At the r2SCAN meta-GGA level, Al vacancy migration in Al₃Ni₂ [P-3m1] (matrix self-diffusion) shows a ground-state relaxation volume of -4.8 Å3 and a transition-state relaxation volume of -2.3 Å3.